First-principles data

Calculations on Fe<sub>2</sub>Ca<sub>2</sub>Ge<sub>2</sub>N in C2/m with DFT (PBEsol) yield a bulk modulus B<sub>0</sub> of 89 GPa.

Calculations on a neutral Sb-on-Ga antisite defect (next to 1 P and 3 Sb) in ordered Ga<sub>0.6</sub>Al<sub>0.4</sub>P<sub>0.4</sub>Sb<sub>0.6</sub> in R3m (supercell size: 30 atoms) with DFT (r2SCAN) yield an average nearest-neighbor outward relaxation at the defect site of 0.293 Å and a max. displacement of host atoms of 0.751 Å.

Calculations on a Pt substitutional on Fe in D019 GaFe<sub>3</sub> in P6<sub>3</sub>/mmc (5.56% Pt doping) with DFT (r2SCAN) yield an a of 5.189 Å, a c lattice constant of 4.254 Å, an average distance from the impurity site to the 12 nearest atoms of 2.635 Å and a volume change per atom of 2.098 %.

With DFT (r2SCAN), we obtain for a neutral La interstitial in BaLaSb in I4/mmm (30-atom cell) a density of states N(E) averaged over approximately E<sub>F</sub> ± 0.4 eV of 0.989 states/eV per atom.

With DFT (PBEsol), we obtain for Heusler GaCo<sub>2</sub>V a density of states N(E) averaged over approximately E<sub>F</sub> ± 0.4 eV of 0.719 states/eV per atom, a DOS spin polarization near E<sub>F</sub> of 42.34 % and a maximum spin magnetic moment on a single atom of 0.916 μ_B.

With vdW-DF3-opt2, we obtain for Sc<sub>5</sub>S<sub>6</sub> in C2/m a density of states N(E) averaged over approximately E<sub>F</sub> ± 0.4 eV of 0.417 states/eV per atom.

With DFT (PBEsol), we obtain for a Sb substitutional on Te in KTe (dipotassium ditelluride) in P6<sub>3</sub>/mmc (substituted fraction x = 1/16) a computed largest energy gap near the Fermi level of 0.283 eV and a computed HOMO-LUMO energy gap ΔE<sub>HL</sub> of 0.000 eV.

Calculations on a neutral vacancy on the Sr sublattice in AuPtSr<sub>2</sub>N in P4/mmm (30-atom cell, chemical potentials of the pure elements) with DFT (PBEsol) yield a defect formation energy of 2.71 eV.

With DFT (r2SCAN), we obtain for a neutral vacancy on the In sublattice in MnPbIn<sub>2</sub>Cl<sub>6</sub> in R-3 (supercell size: 30 atoms) an average nearest-neighbor outward relaxation at the defect site of 0.157 Å and a max. displacement of host atoms of 0.406 Å.

Calculations on a neutral vacancy on the Rb sublattice in ZnAuRbS<sub>2</sub> in Cmme (supercell size: 30 atoms) with DFT (r2SCAN) yield an average nearest-neighbor outward relaxation at the defect site of -0.005 Å and a max. displacement of host atoms of 0.386 Å.

With SevenNet-0 (machine-learned potential), we obtain for WTi<sub>7</sub>O<sub>16</sub> in P1 a V/N of 10.1 Å³/atom.

Calculations on a Mn substitutional on Co in Co<sub>3</sub>Ir<sub>3</sub>MoW in P-6m2 (substituted fraction x = 1/9) with hybrid DFT (HSE06) yield a density of states N(E) averaged over approximately E<sub>F</sub> ± 0.4 eV of 0.306 states/eV per atom, a DOS spin polarization near E<sub>F</sub> of 11.27 %, a net spin magnetisation per cell of 16.36 μ_B and a maximum spin magnetic moment on a single atom of 3.959 μ_B.

With rev-vdW-DF2, we obtain for the (010) surface of Sc2HfPd3Ge3 in Amm2 (17.4 Å film) a density of states N(E) averaged over approximately E<sub>F</sub> ± 0.2 eV of 0.610 states/eV per atom.

With DFT (r2SCAN), we obtain for AgNaF<sub>2</sub> in P6<sub>3</sub>/mmc a median photon energy of the optical transitions of 9.647 eV.

Calculations on a S atom occupying a Cl lattice site (site 2 of 2) in PbCaNa2Cl6 in #146 (on 1 of 18 sublattice sites) with r²SCAN+rVV10 yield a ΔE<sub>sub</sub> of 3.07 eV.

Calculations on Ni substituting for Ru in RuB in P-6m2 (1 in 18) with r²SCAN+rVV10 yield a ΔE<sub>sub</sub> of 1.42 eV.

With DFT (PBEsol), we obtain for a Cu<sub>5</sub>Ag(110) slab in P4/mmm (3.7-Å-thick slab) a computed band gap of 0.00 eV.

With DFT (LDA), we obtain for SnTaS<sub>4</sub> in C2/m (remark: doubtful: it includes the strain energy of another functional's geometry) an enthalpy of formation of -0.77 eV atom⁻¹.

With DFT (r2SCAN), we obtain for Mo<sub>4</sub>W<sub>4</sub>Ta in I4/mmm an enthalpy of formation of -0.07 eV atom⁻¹.

With DFT (PBEsol), we obtain for an O substitutional on N (6-fold site) in SrN (strontium mononitride) in C2/m (substituted fraction x = 1/16) a density of states N(E) averaged over approximately E<sub>F</sub> ± 0.4 eV of 0.448 states/eV per atom.

With DFT (LDA), we obtain for Mg<sub>2</sub>Cu<sub>7</sub>Ca<sub>3</sub> in R-3m (remark: doubtful: it includes the strain energy of another functional's geometry) an enthalpy of formation of -0.07 eV atom⁻¹.

With r²SCAN+rVV10, we obtain for MnCaF<sub>6</sub> in C2/m (remark: doubtful: it relaxed to a cell whose proportions differ from the given one's by over 8%) a computed band gap of 3.50 eV.

With N12-SX, we obtain for an ordered Ba<sub>0.5</sub>Sr<sub>0.5</sub>(110) slab in I4<sub>1</sub>/amd (10.1-Å-thick slab) a density of states N(E) averaged over approximately E<sub>F</sub> ± 0.2 eV of 0.944 states/eV per atom.

With MACE-MPA-0 (machine-learned potential), we obtain for a SnNbZr(001) slab in I4/mmm (15.4-Å-thick slab) a surface formation energy of 1.08 J m⁻².